Calculated properties

| crystal | system | functional | remark | quadrupole coupling C_Q of ¹⁷O [MHz] |
|---|---|---|---|---|
| amorphous InGaZnO4 quenched at 270 K/ps | O atom (bonded to 3 In and 1 Zn; 3.87 Å from the defect) at interstitial H (charge -1; as a hydroxyl; nearest metals Ga at 2.4 Å, In at 2.5 Å, Zn at 2.6 Å, In at 2.7 Å and Zn at 2.7 Å) | HSE06 on r2SCAN geometries | such values missed their lab check; a learned potential made the glass; it may ionize in a larger cell; metals trap two of the electrons, and in HSE06 such forms are almost never as stable as charge +1; includes a lasting rearrangement of the glass | 2.00 |
| amorphous In-Ga-Zn oxide (In:Ga:Zn = 2:1:1) | O atom (bonded to 3 In and 1 Ga; 3.36 Å from the defect) at an O vacancy (charge 0; the missing O was bonded to 3 In and 1 Zn; nearest metals Zn at 1.8 Å, In at 1.9 Å, In at 2.1 Å, In at 2.2 Å and In at 3.6 Å) | HSE06 on r2SCAN geometries | such values missed their lab check; a learned potential made the glass; includes a lasting rearrangement of the glass | -2.89 |